Simulation summary

| crystal | case | method | remark | log10 of the uptake rate on W(110) over that on Si3N4 (150 °C) | log10 of the uptake rate on W(110) over that on Si3N4 (250 °C) | log10 of the uptake rate on W(110) over that on Si3N4 (350 °C) |
|---|---|---|---|---|---|---|
| bare W(110) surface versus an amorphous Si$_{3}$N$_{4}$ surface with 4.3 NH$_{2}$ per nm² and 4.3 NH per nm² | initial uptake of bis(ethylbenzene)molybdenum after the inhibitor butanal (100 Pa; a full layer wherever it stays), precursor at 10 Pa | transition-state theory on optB88-vdW//r2SCAN+rVV10 (no better than guessing on published processes) | r2SCAN+rVV10 missed its lab check on sticking probabilities; first steps on ideal surfaces, not a film's selectivity; one patch of a glass that a learned potential made; the slab has a lower form; this approach missed its lab check on selectivity; uptake on Si3N4 is rough; uptake on W(110) may be too high | -3.0 | -2.3 | -1.9 |